amorphous indium-zinc oxide (1:3 In:Zn), O atom (of a hydroxyl; neighbours Zn at 1.97 Å (which has 5 O), Zn at 2.00 Å (4 O), Zn at 2.02 Å (4 O); H at 1.000 Å; 1.0 Å from the defect) at interstitial H (charge -1; as a hydroxyl; nearest metals Zn at 2.2 Å, Zn at 2.4 Å, Zn at 2.5 Å, Zn at 2.5 Å and Zn at 2.6 Å) by DFT (r2SCAN) (remark: such values missed their lab check; a learned potential made the glass; it may ionize in a larger cell; metals trap two of the electrons, and in HSE06 such forms are almost never as stable as charge +1) -> nuclear quadrupole coupling constant C_Q of ¹⁷O -4.18 MHz, η (EFG) 0.11
amorphous indium-gallium oxide (1:2 In:Ga), O atom (bonded to 3 In and 1 Ga at 1.88 to 2.43 Å), quenched sample no. 4, free of defects by r²SCAN with semicore states (remark: such values missed their lab check; a learned potential made the glass) -> nuclear quadrupole coupling constant C_Q of ¹⁷O -2.99 MHz
amorphous mixed oxide of indium, gallium and zinc in the atomic proportions 10:1:1, O atom (bonded to 2 In, 1 Ga and 1 Zn; to 3 In and 1 Ga without the defect; 3.86 Å from the defect) at interstitial H (charge -1; as a hydroxyl; nearest metals Zn at 2.5 Å, In at 2.6 Å, In at 2.8 Å, In at 2.9 Å and In at 3.3 Å) by LAK on r²SCAN geometries (remark: such values missed their lab check; a learned potential made the glass; it may ionize in a larger cell; metals trap two of the electrons, and in HSE06 such forms are almost never as stable as charge +1) -> nuclear quadrupole coupling constant C_Q of ¹⁷O 3.45 MHz
amorphous gallium-zinc oxide (1:1 Ga:Zn), O atom (bonded to 2 Ga and 1 Zn; 3.38 Å from the defect) at interstitial H (charge -1; as H on metal; nearest metals Zn at 1.6 Å, Zn at 1.8 Å, Ga at 2.9 Å, Zn at 3.2 Å and Zn at 3.3 Å) by DFT (r2SCAN) (remark: such values missed their lab check; a learned potential made the glass; usually not the lowest form at this charge) -> nuclear quadrupole coupling constant C_Q of ¹⁷O 5.70 MHz, η (EFG) 0.55
amorphous mixed oxide of indium, gallium and zinc in the atomic proportions 3:1:1, O atom (bonded to 3 In and 1 Zn; 3.41 Å from the defect) at interstitial H (charge +1; as a hydroxyl; nearest metals In at 2.5 Å, Ga at 2.6 Å, Zn at 2.6 Å, In at 2.6 Å and In at 2.7 Å) by LAK on r²SCAN geometries (remark: such values missed their lab check; a learned potential made the glass) -> nuclear quadrupole coupling constant C_Q of ¹⁷O 2.59 MHz
amorphous indium-gallium oxide (2:1 In:Ga), O atom (bonded to 3 In; 3.14 Å from the defect) at an O vacancy (charge 0; the missing O was bonded to 2 In and 1 Ga; nearest metals In at 1.9 Å, In at 2.1 Å, Ga at 2.2 Å, In at 3.6 Å and In at 3.6 Å) by LAK on r²SCAN geometries (remark: such values missed their lab check; a learned potential made the glass; it may ionize in a larger cell) -> nuclear quadrupole coupling constant C_Q of ¹⁷O 5.53 MHz
amorphous mixed oxide of indium, gallium and zinc in the atomic proportions 5:1:6, O atom (bonded to 2 In and 2 Zn; 2.96 Å from the defect) at an O vacancy holding two H (charge +2; as one H on metal and a hydroxyl; the missing O was bonded to 1 In and 2 Zn; nearest metals Zn at 1.9 Å, Zn at 2.0 Å, In at 2.2 Å, Zn at 2.7 Å and Zn at 3.1 Å) by HSE06 on r²SCAN geometries (remark: such values missed their lab check; a learned potential made the glass) -> nuclear quadrupole coupling constant C_Q of ¹⁷O 2.83 MHz
amorphous gallium-zinc oxide (2:1 Ga:Zn), O atom (bonded to 3 Ga and 1 Zn; to 2 Ga and 1 Zn without the defect; 2.67 Å from the defect) at an O vacancy with one H 2.2 Å away (charge -1; as H on metal; the missing O was bonded to 2 Ga and 1 Zn; the metals nearest to the vacant site are Ga at 1.2 Å, Zn at 1.9 Å, Ga at 2.4 Å, Ga at 2.7 Å and Zn at 3.1 Å) by DFT (r2SCAN) (remark: such values missed their lab check; a learned potential made the glass; metals trap two of the electrons) -> nuclear quadrupole coupling constant C_Q of ¹⁷O 2.36 MHz, η (EFG) 0.62
amorphous In-Ga-Zn oxide (In:Ga:Zn = 1:2:1), O atom (bonded to 1 In and 2 Ga; to 1 In and 3 Ga without the defect; 3.30 Å from the defect) at interstitial H (charge -1; as a hydroxyl; nearest metals In at 2.7 Å, In at 2.9 Å, Ga at 3.1 Å, Ga at 3.2 Å and In at 3.2 Å) by HSE06 on r²SCAN geometries (remark: such values missed their lab check; a learned potential made the glass; metals trap two of the electrons, and in HSE06 such forms are almost never as stable as charge +1; includes a lasting rearrangement of the glass) -> nuclear quadrupole coupling constant C_Q of ¹⁷O 5.06 MHz
amorphous indium-gallium oxide (1:1 In:Ga), O atom (bonded to 1 In and 2 Ga; to 2 In and 2 Ga without the defect; 2.54 Å from the defect) at an O vacancy holding two H (charge 0; as two H on metals; the missing O was bonded to 3 In and 1 Ga; nearest metals In at 1.9 Å, In at 2.1 Å, Ga at 2.4 Å, In at 2.5 Å and In at 3.9 Å) by HSE06 on r²SCAN geometries (remark: such values missed their lab check; a learned potential made the glass) -> nuclear quadrupole coupling constant C_Q of ¹⁷O -4.17 MHz
amorphous InGaZnO4 (cooled at 3 K/ps), O atom (bonded to 2 Ga and 1 Zn; to 1 In and 2 Ga without the defect; 3.48 Å from the defect) at interstitial H (charge -1; as a hydroxyl; nearest metals Zn at 2.5 Å, In at 2.5 Å, Zn at 2.5 Å, In at 2.6 Å and Zn at 2.6 Å) by HSE06 on r²SCAN geometries (remark: such values missed their lab check; a learned potential made the glass; it may ionize in a larger cell; metals trap two of the electrons, and in HSE06 such forms are almost never as stable as charge +1; includes a lasting rearrangement of the glass) -> nuclear quadrupole coupling constant C_Q of ¹⁷O 5.48 MHz
amorphous indium-zinc oxide (2:1 In:Zn), O atom (bonded to 3 In and 1 Zn; 2.85 Å from the defect) at an O vacancy (charge 0; the missing O was bonded to 3 In; nearest metals In at 1.6 Å, In at 2.0 Å, In at 2.1 Å, Zn at 3.6 Å and Zn at 3.6 Å) by DFT (r2SCAN) (remark: such values missed their lab check; a learned potential made the glass) -> nuclear quadrupole coupling constant C_Q of ¹⁷O -2.96 MHz, η (EFG) 0.32